formula, symmetry, system, functional, minimum optical phonon frequency ω_min at the Γ point (imaginary modes negative) [1/cm]
InTe, -, "two-dimensional crystal, on the lattice of InSe", PBE+D3(BJ)+SOC, 29.40
BN, P-6m2, +4.5% biaxial strain in the (0001) plane, r²SCAN+rVV10, 63.54
BiSbS2I2, Pmn2_1, "+1.5% uniaxial strain along [100], other dimensions held", SevenNet-0+D3(BJ) (machine-learned potential), 24.65
GaAlPSb, Pmm2, -, DFT (r2SCAN), 84.07
4H diamond (C), P63/mmc, -, PET-MAD-S 1.6 (machine-learned potential), 385.8
half-Heusler HfNiSi, -, +0.75% uniaxial strain along [001], PET-OMat-S (machine-learned potential), 239.3
1T-SnSe2, P-3m1, +1.5% uniaxial strain along [1-100], PBE+D3(BJ), 124.7
B2 PdIn, -, "-1.5% uniaxial strain along [001], other dimensions held", PET-MAD-S 1.6 (machine-learned potential), 137.6